Computed values

At the r2SCAN meta-GGA level, LaPdGa (P-62m) shows a gallium 4s occupation number per atom of 1.2, a band center ε_4s − EF of occupied Ga states of -6.11 eV, a gallium 4p occupation number per atom of 2.1 and a band center ε_4p − EF of occupied Ga states of -2.26 eV.
According to r2SCAN meta-GGA, Rh4Zn (I4/m) has a dNN(Rh–Zn) of 2.66 Å.
According to r2SCAN meta-GGA, Sc3TaO7 (C2221) has an electron effective mass along the c axis of 1.4 m_0, an electron effective mass along [100] of 2.5 m_0 and a me*[010] of 3.0 m_0.
According to r2SCAN meta-GGA, Y3Rh9GeB2 (P-3m1) has a resistivity–mean free path product along the worst axis of 29.0 ×10⁻¹⁶ Ω m² and a degree of spin polarization of the current of -43 %.
According to r²SCAN+rVV10, Y2Se (P-3m1) has an ωp of 1.56 eV, a root mean square (RMS) electron velocity on the Fermi surface of 2.10 ×10⁵ m/s, a ρ0 × λ of 43.9 ×10⁻¹⁶ Ω m², an ωp,min of 1.30 eV, a maximum plasma energy ħω_p of 1.68 eV and a ρ × λ (best axis) of 37.7 ×10⁻¹⁶ Ω m².
According to r2SCAN meta-GGA, V2Mo2Cr (Cmcm) has a Cr magnetic moment of 1.59 μ_B.
According to r²SCAN+rVV10, Y8CTe3S3 (R-3m) has a volume-normalised absorption cross-section of a small spherical particle in water over 400–700 nm of 24 μm²/μm³ and a volume-normalised absorption cross-section of a small spherical particle in water over 700–1350 nm of 8.8 μm²/μm³.
At the r2SCAN meta-GGA level, Ho3Ir3Ga8 (Immm) shows a Ho 5d partial density of states at the Fermi level per eV per Ho atom of 0.54, an Ir 5d partial density of states at the Fermi level per eV per Ir atom of 0.49, a Ga 4s partial density of states at the Fermi level per eV per Ga atom of 0.029 and a Ga 4p partial density of states at the Fermi level per eV per Ga atom of 0.29.
According to r²SCAN+rVV10 shifted to the HSE06 gap, C18H14CuN8O8S2 (P-1) has a n (λ = 589 nm, E at 28° to c) of 1.68, a principal refractive index at 589 nm (39° from b) of 1.90 and a real part of the refractive index at 589 nm with the electric field 51° off the a axis of 2.07.
At the r2SCAN meta-GGA level, Mo3Cr (Fm-3m) shows a Re(ε) at 633 nm of 3.6 and an Im(ε) at 633 nm of 33.
At the r2SCAN meta-GGA level, Ta4Nb3 (R-3m) shows an imaginary part of the dielectric constant due to interband transitions at 3 eV of 18 and an imaginary part of the dielectric constant due to interband transitions at 5 eV of 20.
According to r2SCAN meta-GGA, MnAu6Al (I4/mmm) has a R at λ = 450 nm of 51 %, a R at λ = 550 nm of 59 %, a R at λ = 633 nm of 66 % and a R at λ = 650 nm of 68 %.
At the r2SCAN meta-GGA level, NaNiMnTe3 (P21/m) shows an E_f of -0.49 eV per atom.
At the r²SCAN+U level, MgCoMn3O8 (R-3m) shows a magnitude of CQ(Co) of 99.9 MHz, a position of the highest-frequency peak in the cobalt NQR spectrum of 19.8 MHz, a Vzz(Mn) of 3.17 ×10²¹ V/m², an asymmetry parameter of the electric field gradient at Mn of 0.41, a magnitude of CQ(Mn) of 25.3 MHz and a position of the highest-frequency peak in the manganese NQR spectrum of 7.36 MHz.
According to r2SCAN meta-GGA, Ti3Pd2Cu (Cmmm) has a C44 of 80.0 GPa, a C55 of 82.6 GPa and a C66 of 83.4 GPa.
At the r2SCAN meta-GGA level, Li7N2At (R3m) shows an atomic volume of 14.1 Å³ per atom.
According to r²SCAN shifted to the HSE06 gap, CsIrPbH6 (P3m1) has a long-wavelength refractive index of 2.16, an electronic dielectric constant of 4.68, a refractive index at a wavelength of 589 nm of 2.28, a static electronic birefringence of 0.264, a double refraction for 589 nm light of 0.331 and an Abbe coefficient of 12.
According to r2SCAN meta-GGA, La2ZnIn2 (C2/m) has a magnetization M of 0.08 μB per atom.
According to r2SCAN meta-GGA, HfTi3CN3 (Pm-3m) has a hafnium 5d occupation number per atom of 2.3, a band center ε_5d − EF of occupied Hf states of -5.19 eV, a titanium 3d occupation number per atom of 2.5, a band center ε_3d − EF of occupied Ti states of -3.81 eV, a carbon 2p occupation number per atom of 3.4 and a band center ε_2p − EF of occupied C states of -3.85 eV.
According to r2SCAN meta-GGA, La4Ga2P (C2/m) has a N(EF) of 0.78 per eV per atom.
According to r2SCAN meta-GGA, MgZr2Se4 (P2/m) (remark: metallic, and in good metals electrons carry most of the heat) has a ratio of bulk to shear moduli (K/G) of 1.58, a longitudinal speed of sound of 4.60 km/s, a shear sound velocity of 2.69 km/s, a mean sound velocity vm of 2.99 km/s, a Debye temperature of 313 K and a minimum lattice thermal conductivity of 0.69 W/mK.
According to r²SCAN+rVV10, KU2Se6 (Immm) has a R at λ = 450 nm of 31 %, a R at λ = 550 nm of 34 %, a R at λ = 633 nm of 35 % and a R at λ = 650 nm of 35 %.
At the r2SCAN meta-GGA level, Ca3AgAu2 (P4/mmm) shows a bulk elastic modulus of 50 GPa.
At the r2SCAN meta-GGA level, Sc4RhPt2Ag (R-3m) shows an E_f of -1.01 eV per atom.